First-principles data

HISS predicts that O vacancy in the vicinity of the a-SiO2/a-La2O3 interface (within a-La2O3, 3.1 Å beyond interface 1, first shell of 4 La) (remark: one site in one model; the glass itself may hold the carrier; a charge may be bound only by the small cell; the same calculation in HSE06 missed its lab check) has an E(0/-1) − EV, with EV of amorphous La2O3 of 4.96 eV.
DD-RSH-CAM predicts that cobalt in an interstitial position in 2H-molybdenum ditelluride (remark: a lower state may be missing; this method missed its lab check on levels) has a ZPL energy for electron capture by the +1 charge state of 0.72 eV, a relaxation energy for electron capture in charge state +1 of 0.07 eV, a peak emission energy Eem for electron capture at charge +1 (if radiative) of 0.65 eV and an emission FWHM at 300 K for electron capture in charge state +1 of 0.14 eV.